First-principles data

AlGaCo2, slab model of the (110) surface, about 8 Å thick, with Hf for the outermost Al / r2SCAN / density of electronic states g(E) within roughly 0.2 eV on either side of the Fermi level 0.438 states/eV per atom
TiZr2HfN4 (C2/m, #12) / HSE06 / density of electronic states g(E) within roughly 0.2 eV on either side of the Fermi level 0.301 states/eV per atom
PdZr2Ge2 (P4/mbm, #127), (100) slab, 13.2 Å film / v2-sregTM / density of electronic states g(E) within roughly 0.2 eV on either side of the Fermi level 0.630 states/eV per atom
Mo2V3 (R-3m, #166), (11-20) slab, 8.5 Å film / PBEsol / density of electronic states g(E) within roughly 0.2 eV on either side of the Fermi level 1.102 states/eV per atom
PrAgPb (P63mc) / HSE06 (remark: not the ground state) / density of electronic states g(E) within roughly 0.2 eV on either side of the Fermi level 1.556 states/eV per atom / spin polarisation of the electronic states near the Fermi level 80.83 % / largest local spin magnetic moment μ_spin 2.310 μ_B
AlPd6Ba2Sb (R-3m, #166), (11-20) slab, 13.7 Å film / PBEsol (remark: doubtful: the cells may differ in a second way, such as a distortion that only some of them made, so their differences needn't come from the stated change) / density of electronic states g(E) within roughly 0.2 eV on either side of the Fermi level 0.458 states/eV per atom
SnPd5 (Cmmm, #65), (100) slab, 8.0 Å film / r2SCAN+SOC / density of electronic states g(E) within roughly 0.2 eV on either side of the Fermi level 0.732 states/eV per atom
MnCrV3 (Cmcm, #63) / LDA / density of electronic states g(E) within roughly 0.2 eV on either side of the Fermi level 0.652 states/eV per atom
AgBa5 (P4/mmm, #123), (101) slab, 8.1 Å film / r2SCAN+SOC / density of electronic states g(E) within roughly 0.2 eV on either side of the Fermi level 1.883 states/eV per atom
AuPd2Hf (P4/mmm, #123), (110) slab, 12.1 Å film / r2SCAN+SOC / density of electronic states g(E) within roughly 0.2 eV on either side of the Fermi level 0.378 states/eV per atom
U2W (I4/mmm), (100) surface, 6.8 Å film / r2SCAN / density of electronic states g(E) within roughly 0.2 eV on either side of the Fermi level 2.109 states/eV per atom
Al5GaMn4 (C2/m, #12), (100) slab, 11.8 Å film / BLYP / density of electronic states g(E) within roughly 0.2 eV on either side of the Fermi level 0.824 states/eV per atom / spin polarisation of the electronic states near the Fermi level -20.47 % / largest local spin magnetic moment μ_spin 3.340 μ_B
HfNbS2Te2 (P2/m), sheet, 1 layer / PBEsol / density of electronic states g(E) within roughly 0.2 eV on either side of the Fermi level 0.603 states/eV per atom
Fe2Te (P-3m1, #164), freestanding sheet, 1 layer / rVV10 / density of electronic states g(E) within roughly 0.2 eV on either side of the Fermi level 1.022 states/eV per atom / spin polarisation of the electronic states near the Fermi level -33.16 % / largest local spin magnetic moment μ_spin 2.150 μ_B / local orbital moment on the most magnetic species 0.044 μ_B
Ni5Zn2As (I4/mmm), (100) surface, 3.6 Å film / r2SCAN / density of electronic states g(E) within roughly 0.2 eV on either side of the Fermi level 1.057 states/eV per atom
kotulskite (PdTe) (P63/mmc), (11-20) surface, 10.4 Å film / HSE06 / density of electronic states g(E) within roughly 0.2 eV on either side of the Fermi level 0.415 states/eV per atom
BiInO2 (R-3m, #166), (11-20) slab, 8.4 Å film / r2SCAN+D3(BJ)-ATM / density of electronic states g(E) within roughly 0.2 eV on either side of the Fermi level 0.255 states/eV per atom
PtLaAs (P-6m2, #187), (11-20) slab, 8.7 Å film / r2SCAN / density of electronic states g(E) within roughly 0.2 eV on either side of the Fermi level 0.249 states/eV per atom
Al3Ni2Pd (P4/mmm, #123), (101) slab, 11.1 Å film / HSE06 / density of electronic states g(E) within roughly 0.2 eV on either side of the Fermi level 0.331 states/eV per atom
CuAgSb (I4/mmm, #139), (100) slab, 6.3 Å film / r2SCAN / density of electronic states g(E) within roughly 0.2 eV on either side of the Fermi level 0.342 states/eV per atom
Zr4AuAs (P4/mcc), (101) surface, 6.3 Å film / r2SCAN+SOC / density of electronic states g(E) within roughly 0.2 eV on either side of the Fermi level 1.075 states/eV per atom
BiSnAu2 (Pmmn, #59), (100) slab, 8.8 Å film / WC (remark: doubtful) / density of electronic states g(E) within roughly 0.2 eV on either side of the Fermi level 0.463 states/eV per atom
IrNi (I41/amd), (001) surface, 9.3 Å film / r2SCAN / density of electronic states g(E) within roughly 0.2 eV on either side of the Fermi level 1.470 states/eV per atom
VTiZr3N5 (Imm2, #44), (010) slab, 6.7 Å film / HSE06 (remark: not the ground state) / density of electronic states g(E) within roughly 0.2 eV on either side of the Fermi level 0.164 states/eV per atom / spin polarisation of the electronic states near the Fermi level -6.67 % / largest local spin magnetic moment μ_spin 2.179 μ_B
Ga2Ti (I41/amd, #141), (001) slab, 18.1 Å film / OFR2 / density of electronic states g(E) within roughly 0.2 eV on either side of the Fermi level 0.398 states/eV per atom
Mn3Fe (I4/mmm), (100) surface, 3.5 Å film / HSE06 / density of electronic states g(E) within roughly 0.2 eV on either side of the Fermi level 0.319 states/eV per atom / spin polarisation of the electronic states near the Fermi level -0.93 % / largest local spin magnetic moment μ_spin 4.057 μ_B
CeAl (Cmcm), (110) surface, 8.6 Å film / PBEsol+SOC / density of electronic states g(E) within roughly 0.2 eV on either side of the Fermi level 3.123 states/eV per atom / largest local spin magnetic moment μ_spin 0.897 μ_B / largest single-atom μ_orb (magnitude) 0.493 μ_B
SnIn2ZnSr (I4mm, #107), (100) slab, 9.5 Å film / optB88-vdW / density of electronic states g(E) within roughly 0.2 eV on either side of the Fermi level 0.486 states/eV per atom
PdIr2Ti3 (P4/mmm, #123), (101) slab, 11.1 Å film / r2SCAN / density of electronic states g(E) within roughly 0.2 eV on either side of the Fermi level 0.819 states/eV per atom
GaPd2RhSc4 (R-3m, #166) / r2SCAN+SOC / density of electronic states g(E) within roughly 0.2 eV on either side of the Fermi level 0.481 states/eV per atom
Mn2WTa3 (P4/mmm, #123), (101) slab, 11.7 Å film / LDA / density of electronic states g(E) within roughly 0.2 eV on either side of the Fermi level 0.799 states/eV per atom / spin polarisation of the electronic states near the Fermi level -2.75 %
MoSi2 (Pnma), (001) surface, 8.4 Å film / HISS / density of electronic states g(E) within roughly 0.2 eV on either side of the Fermi level 0.155 states/eV per atom